Simulation summary

Task: estimate the HISS result for interstitial H in amorphous In-Ga-Zn oxide (In:Ga:Zn = 4:2:3) (mean over sites) (remark: a learned potential made the glass; leaves out levels buried in the valence band, so may be too shallow).
Answer: Kohn-Sham eigenvalue of the occupied H state minus E_CBM (q = -1) -2.60 eV

Task: estimate the HSE06 (relaxed in HSE06) result for H_i defect in amorphous In-Zn oxide, cation ratio In:Zn = 1:5 (per-site values, averaged) (remark: a learned potential made the glass; probably too shallow; leaves out levels buried in the valence band, so may be too shallow).
Answer: Kohn-Sham eigenvalue of the occupied H state minus E_CBM (q = -1) -1.66 eV

Q: What does HSE06 give for a-InGaZnO4 with interstitial H (8-site average, 2 In around the site) (remark: a learned potential made the glass; probably too shallow; leaves out levels buried in the valence band)?
A: The Kohn-Sham eigenvalue of the occupied H state minus E_CBM (q = -1) is -2.14 eV.

Task: estimate the HSE06 result for interstitial H in amorphous In-Ga-Zn oxide (In:Ga:Zn = 4:1:1) (mean over 5 sites with 2 In around the site) (remark: a learned potential made the glass; probably too shallow; leaves out levels buried in the valence band).
Answer: Kohn-Sham eigenvalue of the occupied H state minus E_CBM (q = -1) -1.68 eV

Task: estimate the DD-PBE0 result for interstitial H in amorphous In-Ga-Zn oxide (In:Ga:Zn = 5:1:3) (mean over sites) (remark: a learned potential made the glass; leaves out levels buried in the valence band, so may be too shallow).
Answer: Kohn-Sham eigenvalue of the occupied H state minus E_CBM (q = -1) -2.32 eV

Q: What does HISS give for H interstitial in amorphous In-Ga-Zn-O (In:Ga:Zn = 1:1:2) (per-site values, averaged) (remark: a learned potential made the glass; leaves out levels buried in the valence band, so may be too shallow)?
A: The Kohn-Sham eigenvalue of the occupied H state minus E_CBM (q = -1) is -2.80 eV.

Q: What does DD-PBE0 give for H_i defect in amorphous In-Ga oxide, cation ratio In:Ga = 1:5 (per-site values, averaged) (remark: a learned potential made the glass; leaves out levels buried in the valence band, so may be too shallow)?
A: The Kohn-Sham eigenvalue of the occupied H state minus E_CBM (q = -1) is -3.82 eV.